First-principles data

Formula; System; Method; Remark; Result
clean monoclinic ZrO2(-111) surface; C atom (bonded to 2 H, C and Zn) of intact adsorbed ZnEt2, at a coverage of 0.75/nm²; r²SCAN+rVV10; -; "bond length C-H 1.10 Å; bond length C-C 1.53 Å; bond length C-Zn 1.99 Å; height above the adsorbate-free surface's top heavy atom 1.7 Å"
α-cristobalite SiO2(101) with 4.9 single silanols per nm²; "C atom (in C3H9O4Si; bonded to 3 H and C) of the adsorbed product of the step O-SiHMe(OEt)* + O3 → O-SiMe(OEt)(OOOH)* (earlier: SiHMe(OEt)2 binds at O-H and loses OEt as EtOH), coverage 0.61 per nm²"; r²SCAN+rVV10; the product may have lower forms; "bond length C-H 1.09 Å; bond length C-C 1.51 Å; height above the adsorbate-free surface's top heavy atom 1.9 Å"
hydroxylated monoclinic HfO2(-111) surface (2.3 terminal OH/nm², 2.3 bridging OH/nm²); "C atom (in C4H12NSi; bonded to 3 H and C; one of 2 alike) of the adsorbed product of the step O-H* + SiH2(NEt2)2 → O-SiH2(NEt2)* + HNEt2, at a coverage of 0.76/nm²"; r²SCAN+rVV10; the product may have lower forms; "bond length C-H 1.09 Å; bond length C-C 1.52 Å; height above the adsorbate-free surface's top heavy atom 2.1 Å"
pristine Mo(110); "C atom (bonded to 3 H and C; one of 4 alike) of intact adsorbed Zr(NEtMe)4, at a coverage of 0.65/nm²"; r²SCAN+rVV10; -; "bond length C-H 1.09 Å; bond length C-C 1.53 Å; height above the adsorbate-free surface's top heavy atom 4.3 Å"